Ru5Al6 (Immm) | r2SCAN meta-GGA | mean atomic volume: 14.2 Å3/atom
ZnSe (R3m) | HSE06 hybrid DFT | calculated band gap E_g: 2.43 eV; vs observed: ZnSe (zincblende, F-43m): band gap 2.7 eV (298 K)
Ti2Co2Sn (R-3m) | r2SCAN meta-GGA | partial DOS of Ti 3d states at E_F per eV and Ti atom: 0.83 | partial DOS of Co 3d states at E_F per eV and Co atom: 0.53 | partial DOS of Sn 5s states at E_F per eV and Sn atom: 0.012 | partial DOS of Sn 5p states at E_F per eV and Sn atom: 0.065
C14H12CdN4O2S2 (P-1) | r2SCAN+rVV10 | mean atomic volume: 11.3 Å3/atom
YGaSn (P3m1) | HSE06 hybrid DFT | calculated band gap E_g: 0.00 eV
RbCu(SeO4)2 (C2/m) | r2SCAN meta-GGA | calculated band gap E_g: 0.86 eV
Ta7Mo (Pmmm) | r2SCAN meta-GGA | product of resistivity and electron mean free path along the least favourable axis: 10.4 ×10⁻¹⁶ Ω m²
CaCuTeO5 (C2/c) | r2SCAN+U | electric field gradient V_zz at Ca: 5.55 ×10²¹ V/m² | quadrupole asymmetry parameter for calcium: 0.22 | Ca quadrupolar coupling constant C_Q (absolute value): 5.47 MHz | highest nuclear quadrupole resonance frequency of calcium: 1.17 MHz | electric field gradient V_zz at Cu: -18.9 ×10²¹ V/m² | quadrupole asymmetry parameter for copper: 0.11